DFT results

Q: What does HSE06 on r2SCAN geometries give for a Zn atom (bonded to 4 O; 3.44 Å from the defect) at interstitial H (charge -1; as a hydroxyl; nearest metals Ga at 2.2 Å, Zn at 2.4 Å, Ga at 2.4 Å, In at 2.9 Å and Ga at 3.0 Å) in InGaZnO4 with an amorphous structure (remark: such values missed their lab check; a learned potential made the glass; metals trap two of the electrons, and in HSE06 such forms are almost never as stable as charge +1; includes a lasting rearrangement of the glass)?
A: The quadrupole coupling C_Q of ⁶⁷Zn is -19.7 MHz.

Q: What does LAK on r2SCAN geometries give for a Zn atom (bonded to 4 O; 4.00 Å from the defect) at interstitial H (charge -1; as H on metal; nearest metals Zn at 1.7 Å, In at 1.9 Å, Zn at 2.3 Å, In at 2.7 Å and In at 3.3 Å) in amorphous In-Ga-Zn oxide (In:Ga:Zn = 3:1:1) (remark: such values missed their lab check; a learned potential made the glass; usually not the lowest form at this charge; includes a lasting rearrangement of the glass)?
A: The quadrupole coupling C_Q of ⁶⁷Zn is 13.4 MHz.

Task: estimate the DFT (r2SCAN) result for a Zn atom (bonded to 4 O and 1 H; to 5 O without the defect; 2.05 Å from the defect) at an O vacancy holding one H (charge +1; as H on metal; the missing O was bonded to 2 Ga and 2 Zn; nearest metals Ga at 1.8 Å, Ga at 2.3 Å, Zn at 2.3 Å, Zn at 2.5 Å and Zn at 3.2 Å) in a-In–Ga–Zn–O with cation ratio In:Ga:Zn = 1:3:6 (remark: such values missed their lab check; a learned potential made the glass).
Answer: quadrupole coupling C_Q of ⁶⁷Zn -22.5 MHz and field-gradient asymmetry η 0.54

Q: What does LAK on r2SCAN geometries give for a Zn atom (bonded to 4 O at 1.95 to 2.03 Å) in amorphous In-Zn-O with In:Zn = 1:3 (defect-free, melt-quenched sample 4) (remark: such values missed their lab check; a learned potential made the glass)?
A: The quadrupole coupling C_Q of ⁶⁷Zn is 24.6 MHz.

Q: What does HSE06 on r2SCAN geometries give for a Zn atom (bonded to 4 O at 1.92 to 2.02 Å) (the lower in coupling of 2 such) in amorphous Ga-Zn-O with Ga:Zn = 1:2 (defect-free, melt-quenched sample 1) (remark: such values missed their lab check; a learned potential made the glass)?
A: The quadrupole coupling C_Q of ⁶⁷Zn is -13.7 MHz.

Task: estimate the DFT (r2SCAN) result for a Zn atom (bonded to 4 O; 3.43 Å from the defect) at an O vacancy (charge +2; the missing O was bonded to 3 In and 1 Zn; nearest metals In at 2.2 Å, In at 2.6 Å, Zn at 2.7 Å, In at 2.7 Å and In at 3.3 Å) in amorphous In-Ga-Zn oxide (In:Ga:Zn = 2:1:1) (remark: such values missed their lab check; a learned potential made the glass; includes a lasting rearrangement of the glass).
Answer: quadrupole coupling C_Q of ⁶⁷Zn 10.5 MHz and field-gradient asymmetry η 0.57

Q: What does HSE06 on r2SCAN geometries give for a Zn atom (bonded to 4 O; 3.28 Å from the defect) at an O vacancy holding one H (charge -1; as H on metal; the missing O was bonded to 4 Zn; nearest metals Zn at 1.8 Å, Zn at 1.9 Å, Zn at 2.1 Å, Zn at 2.7 Å and Zn at 3.1 Å) in amorphous In-Zn-O with In:Zn = 1:5 (remark: such values missed their lab check; a learned potential made the glass; it may ionize in a larger cell; metals trap two of the electrons, and in HSE06 such forms are almost never as stable as charge +1)?
A: The quadrupole coupling C_Q of ⁶⁷Zn is -19.1 MHz.

Task: estimate the DFT (r2SCAN) result for a Zn atom (bonded to 4 O; 3.66 Å from the defect) at an O vacancy holding two H (charge 0; as two H on metals; the missing O was bonded to 4 Zn; nearest metals Zn at 1.7 Å, Zn at 1.8 Å, Zn at 2.8 Å, Zn at 2.9 Å and Zn at 3.7 Å) in amorphous Ga-Zn oxide (Ga:Zn = 1:5) (remark: such values missed their lab check; a learned potential made the glass).
Answer: quadrupole coupling C_Q of ⁶⁷Zn -16.1 MHz and field-gradient asymmetry η 0.66